Computed values

Formula, Space group, System, Theory, Result
Fe2P2O7, C2/m, -, mTASK, magnetization M 0.73 μB/atom
RbBa2O6At, R-3, -, HISS, volume per atom 18.2 Å³/atom
InGa2Al3Se3S3, P31m, -, PET-MAD-S 1.6+D3(BJ) (machine-learned potential), modulus of rigidity (Hill average) 18.48 GPa; Hill Young's modulus EH 46.57 GPa; highest Gamma-point phonon wavenumber of the calculated cell 412.1 cm⁻¹; GaAlSeS–InAlSeS mixing energy (P3m1 endmembers as reference) 1.721 meV/atom; νH 0.260
LiAlI4, I-4, -1.5% biaxial strain in the (100) plane, r2SCAN, lowest zone-center optical phonon frequency (negative if imaginary) 30.70 cm⁻¹